- bare Ru(0001), tricarbonyl(trimethylenemethane)ruthenium adsorbed on a full inhibitor layer of acetylacetone (enol) (bound by Hacac → C5H7O2* + ½ H2; 2.5 per nm²), less one molecule per cell,, 1.57 nm² cell: transition-state theory on r2SCAN+rVV10 (remark: not checked against measurements; it binds more strongly between the inhibitors; with estimated vibrations) k_B T² d ln k_des/dT for molecular desorption at 250 °C 0.68 eV, log10(A_des / s⁻¹) for molecular desorption at 250 °C 17.6, log10 of the molecular desorption rate constant in s⁻¹ at 150 °C 9.4, log10 of the molecular desorption rate constant in s⁻¹ at 250 °C 11.0, log10 of the molecular desorption rate constant in s⁻¹ at 350 °C 12.0
- hydroxylated (-111) surface of monoclinic ZrO2, with 4.5 bridging OH groups per nm², bis(dimethylamino)dimethylsilane adsorbed, 1.33 nm² cell: transition-state theory on optB88-vdW//r2SCAN+rVV10 (remark: not checked against measurements; includes a rearrangement of the surface) k_B T² d ln k_des/dT for molecular desorption at 250 °C 1.42 eV, log10 of the molecular desorption rate constant in s⁻¹ at 150 °C 4.0, log10 of the molecular desorption rate constant in s⁻¹ at 250 °C 7.3, log10 of the molecular desorption rate constant in s⁻¹ at 350 °C 9.5, log10 of the molecular desorption rate constant in s⁻¹ at 450 °C 11.0